{"compound": "a-Al2O3 with a surface OH coverage of 7.2 per nm²", "system": "(1-ethyl-1,4-cyclohexadiene)(ethylbenzene)ruthenium adsorbed, in-plane cell area 1.11 nm²", "method": "r2SCAN+rVV10", "remark": "one patch of a glass that a learned potential made; the slab has a lower form", "shortest distance from the molecule's H to the surface's Al [Å]": 2.75, "net Bader charge of the adsorbed molecule [e]": 0.02}